Computed values

Ni3Ga (space group I4/mmm) by r2SCAN → g(E$_F$) 1.34 per eV per atom
YSc$_5$Mg$_4$ (space group P4/mmm) by r2SCAN → ρ 2.78 g/cm^3